DFT results

Pb2Sn2TeS2Se (Cm)
functional: GLLB-SC
calculated band gap Eg: 0.69 eV

In3AlNAs3 (Pmm2), pressurized to 2 GPa
functional: PBEsol
volume: 22.0 Å3/atom